Computed values

Pb2SnI6 (space group #164), Cu_{i}^0, 36-atom supercell, referenced to the pure elements
functional: PBE+D3(BJ)
formation energy: 2.13 eV

ordered Zr0.5Ti0.5N (space group #166), v_{Zr}^0, 32-atom supercell, referenced to the pure elements
functional: r²SCAN
remark: doubtful: it includes the strain energy of another functional's geometry
formation energy: 2.47 eV

paratellurite (tellurium(IV) oxide), v_{O}^0, 24-atom supercell, Te-rich conditions
functional: GGA-PBE
remark: doubtful: it includes the strain energy of another functional's geometry
formation energy: 0.94 eV

Mg2GaAl3O8 (space group R-3m), neutral O vacancy (next to 3 Al and 1 Mg), 28-atom cell, from the pure elements
functional: r²SCAN+D3(BJ)
formation energy: 7.36 eV

CuPt-ordered GaP0.5As0.5, v_{As}^0, 28-atom supercell, referenced to the pure elements
functional: MACE-MPA-0 (machine-learned potential)
formation energy: 2.49 eV

2H-carborundum, H_{i}^0, 48-atom supercell, Si-rich conditions
functional: revTPSS
remark: doubtful: it includes the strain energy of another functional's geometry
formation energy: 2.73 eV

Pt2Ge (space group P31m), neutral Pt vacancy (10-fold site), 27-atom cell, Ge-rich
functional: PET-OMat-S (machine-learned potential)
formation energy: -0.18 eV

W3VS8 (space group #25), W_{i}^0, 24-atom supercell, referenced to the pure elements
functional: PBE+D3(BJ)
remark: doubtful: the cells may differ in a second way, such as a distortion that only some of them made, so their differences needn't come from the stated change
formation energy: 1.46 eV

Sn3CGe2 (space group #156), Ge_{i}^0, 24-atom supercell, referenced to the pure elements
functional: LDA
remark: doubtful: it includes the strain energy of another functional's geometry
formation energy: 1.23 eV

BaAl4 (space group #139), v_{Al}^0 (5-fold site), (001) biaxial strain ε = +1.5%, 25-atom cell, Al-rich limit
functional: revPBE+D3(BJ)
remark: doubtful: it includes the strain energy of another functional's geometry
formation energy: 1.38 eV

InAlNSb (space group #156), Sb_{Al}^0, 36-atom supercell, referenced to the pure elements
functional: PET-OMAD-S (machine-learned potential)
formation energy: 1.82 eV

C15 ZrMo2 (space group Fd-3m), neutral Mo vacancy, 24-atom cell, Mo-rich
functional: PET-OMAD-S (machine-learned potential)
formation energy: 2.87 eV

tantalum disulphide, v_{Ta}^0 in a sheet, 36-atom supercell, Ta-rich conditions
functional: PET-OMat-S (machine-learned potential)
formation energy: 3.36 eV

ordered Ge0.25Si0.75O2 (space group #12), v_{O}^0 (site 3 of 3), 36-atom supercell, referenced to the pure elements
functional: GGA-PBEsol
formation energy: 5.40 eV

TaNb2BiO10 (space group #38), v_{O}^0 (site 3 of 6), 28-atom supercell, referenced to the pure elements
functional: GGA-PBEsol
remark: doubtful: it includes the strain energy of another functional's geometry
formation energy: -0.72 eV

C15 NbCr2 (space group Fd-3m), neutral Cr vacancy, 24-atom cell, Cr-rich
functional: GGA-PBE
formation energy: 2.63 eV

CaLaCd2 (space group #225), La_{Cd}^0, 32-atom supercell, referenced to the pure elements
functional: WC
remark: doubtful: it includes the strain energy of another functional's geometry
formation energy: 1.37 eV

YScN2 (space group C2/m), neutral Y interstitial, 32-atom cell, from the pure elements
functional: GGA-PBE
formation energy: 6.10 eV

lanthanum yttriate (space group #8), v_{O}^0 (site 1 of 3), +4.5% biaxial (10-10) strain, 30-atom supercell, elemental reference states
functional: MACE-MPA-0 (machine-learned potential)
formation energy: 5.79 eV

Sn5GeSi4 (space group Cm), neutral Ge interstitial, 30-atom cell, from the pure elements
functional: PET-OMAD-S (machine-learned potential)
formation energy: 1.42 eV

Hf2ZrCN2 (space group #156), Hf_{Zr}^0, 24-atom supercell, referenced to the pure elements
functional: GGA-PBE
formation energy: 0.03 eV

Hf8C5 (space group #166), v_{Hf}^0 (4-fold site), 26-atom supercell, C-rich conditions
functional: r²SCAN
remark: doubtful: it includes the strain energy of another functional's geometry
formation energy: 4.75 eV

half-Heusler lanthanum platinum bismuthide (space group #216), v_{Pt}^0, 24-atom supercell, referenced to the pure elements
functional: r²SCAN
formation energy: 1.04 eV

diarsenic triselenide (space group #12), v_{Se}^0 (site 2 of 3), 30-atom supercell, As-rich conditions
functional: PET-MAD-S 1.6+D3(BJ) (machine-learned potential)
formation energy: 0.97 eV

titanium orthosilicate (space group #82), v_{Ti}^0, 24-atom supercell, referenced to the pure elements
functional: MACE-MPA-0 (machine-learned potential)
formation energy: 16.98 eV

Ga2Al3As4Sb (space group #8), v_{As}^0 (site 2 of 4), 30-atom supercell, referenced to the pure elements
functional: PET-OMat-S (machine-learned potential)
formation energy: 3.79 eV

SnSi2Ge3 (space group #8), Si_{Ge}^0 (next to 1 Ge, 1 Si and 2 Sn), 36-atom supercell, referenced to the pure elements
functional: TPSS
remark: doubtful: it includes the strain energy of another functional's geometry
formation energy: 0.07 eV

ordered In0.5Ga0.5N (space group #156), v_{N}^0 (site 1 of 6), 36-atom supercell, referenced to the pure elements
functional: GGA-PBEsol
formation energy: 1.29 eV

2H-copper(I) gallium oxide (space group #194), v_{Ga}^0, 32-atom supercell, referenced to the pure elements
functional: SevenNet-l3i5 (machine-learned potential)
formation energy: 6.21 eV

gallium monosulfide, v_{Ga}^0 in a sheet, 36-atom supercell, Ga-rich conditions
functional: GGA-PBE
formation energy: 3.46 eV

ordered Sn0.5Si0.5O2 (space group #65), v_{Sn}^0, 24-atom supercell, referenced to the pure elements
functional: SevenNet-l3i5 (machine-learned potential)
formation energy: 8.24 eV

InGa4AlSb6 (space group P3m1), neutral Ga vacancy (site 1 of 4), 36-atom cell, from the pure elements
functional: GGA-PBE
formation energy: 2.11 eV